Simulation summary

## [La(H2O)9]³⁺(aq) + SO4²⁻(aq) ⇌ [La(SO4)(H2O)7]⁺(aq) + 2 H2O, ligand, in any protonation state: sulfate
ωB97M-V/SMD//B3LYP-D4 with no outer waters results
remark: this method missed its lab check; the method's mean absolute error on like measurements is 8.1 log units
common logarithm of the equilibrium binding constant at 25 °C: 10.6
Δ_rG° at 25 °C: -60.7 kJ mol⁻¹